HSE06 predicts that Ag2ZrBr6 [R-3] has a calculated band gap of 2.9 eV.

DD-r2SCANH with spin-orbit coupling gives orthorhombic YAlO3 a calculated band gap of 8.6 eV.

HSE06 predicts that Pb2ZnWO6 [Fm-3m] has a calculated band gap of 3.7 eV.

HSE06 gives β-CuN3 a calculated band gap of 2.2 eV. Experiment gives CuN3 (I41/a) a band gap of 4.17 eV.